Computed values

r2SCAN gives an O atom (bonded to 1 In, 1 Ga and 1 Zn; 2.90 Å from the defect) at an O vacancy holding one H (charge +1; as H on metal; the missing O was bonded to 2 In and 1 Zn; nearest metals Zn at 1.8 Å, In at 2.1 Å, In at 2.1 Å, Ga at 3.3 Å and Zn at 3.5 Å) in amorphous InGaZnO4 (cooled at 3 K/ps) (remark: such values missed their lab check; a learned potential made the glass) a C_Q(¹⁷O) of 5.69 MHz and an electric-field-gradient (EFG) asymmetry η of 0.33.